Task: estimate the HSE03 result for SrMgLaIn in F-43m.
Answer: computed bandgap 0.00 eV

Q: What does MACE-MPA-0 (machine-learned potential) give for I substituting for Br (site 1 of 2) in CsYIn2Br6 in R3 (1 in 18)?
A: The substitutional energy is 0.54 eV.

Q: What does r²SCAN give for Pd<sub>5</sub>Au<sub>3</sub> in Cmmm, No. 65?
A: The crystal density is 14.70 g/cm3, the mean nearest-neighbor separation is 2.804 Å, the lattice constant a is 7.974 Å, the unit cell dimension b is 8.026 Å, the unit-cell parameter c is 3.963 Å and the mean bond length at the Au site for 12-fold coordination is 2.823 Å.

Q: What does PBEsol give for an Ag-on-Pt substitution (AgPt) (next to 4 Co, 4 Mn, 2 Ni and 2 Pt) in Mn<sub>3</sub>Co<sub>2</sub>Pt<sub>2</sub>Ni<sub>5</sub> in Pm, No. 6 (1 of 4 replaced)?
A: The lattice constant a is 5.139 Å, the unit cell dimension b is 3.545 Å, the unit-cell parameter c is 8.091 Å, the average distance from the dopant site to its 12 nearest neighbors is 2.612 Å and the lattice volume change on a per-atom basis is 0.841 %.

Task: estimate the vdW-DF-C09 result for Ag substituting for Cu (8-fold site) in YCu3Ga2 in Cmmm (1 in 18).
Answer: density of states within about 0.4 eV of the Fermi energy 0.371 states/eV per atom

Q: What does LDA give for Cu3Au-type PtNi<sub>3</sub>?
A: The density of states within about 0.4 eV of the Fermi energy is 1.636 states/eV per atom, the spin polarisation near the Fermi level is -40.13 % and the maximum local spin moment is 0.634 μB.

Task: estimate the rVV10 result for a Br-on-Se substitution (BrSe) (site 1 of 2) in Ta<sub>2</sub>WSe<sub>2</sub>Te<sub>4</sub> in P3m1, No. 156 (1 of 8 replaced) (remark: doubtful: the cells may differ in a second way, such as a distortion that only some of them made, so their differences needn't come from the stated change).
Answer: substitutional energy 0.68 eV

Q: What does PBEsol give for a neutral Ba-on-Pb antisite (BaPb) (site 1 of 2) in BaPb<sub>2</sub>Ti<sub>3</sub>O<sub>9</sub> in Pm, No. 6 (30-atom supercell, referenced to the pure elements)?
A: The energy of formation is -4.21 eV.

Task: estimate the WC result for the (110) surface of Zr2Pd2AlSb in I-42d (6.6 Å film).
Answer: vacuum work function 3.92 eV

Task: estimate the r²SCAN result for a neutral Mo-on-Se antisite (MoSe) (next to 3 Mo) in WMo<sub>3</sub>S<sub>4</sub>Se<sub>4</sub> in Pmm2, No. 25 (24 atoms per supercell).
Answer: net magnetic moment of the simulation cell (spin only) 2 μB and maximum local spin moment 1.958 μB

Task: estimate the r²SCAN result for LuPtSn in P-62m, No. 189.
Answer: V/N 20.8 Å3/atom

Q: What does HSEsol+SOC give for a V<sub>5</sub>Ge(010) slab in Cmmm, No. 65 (6.1 Å thick layer)?
A: The vacuum work function is 4.99 eV.

Q: What does HSE06 give for a Mn<sub>2</sub>Fe<sub>3</sub>Pd(010) slab in C2/m, No. 12 (5.3 Å thick layer)?
A: The net magnetic moment μ is 2.99 μ_B/atom.

Q: What does PET-OMat-S (machine-learned potential) give for Ta substituting for Ti in Ti2ZnSn in I4/mmm (1 in 18)?
A: The substitutional energy is 0.71 eV.

Q: What does vdW-DF2 give for KCoCl<sub>3</sub> in P6<sub>3</sub>/mmc, No. 194 (remark: doubtful: it includes the strain energy of another functional's geometry)?
A: The ΔE<sub>f</sub> is -1.49 eV/atom.

Q: What does HSE06 give for a Ge-on-In substitution (GeIn) in Co<sub>4</sub>InSe<sub>8</sub> in F-43m, No. 216 (1 of 4 replaced)?
A: The density of states within about 0.4 eV of the Fermi energy is 0.261 states/eV per atom.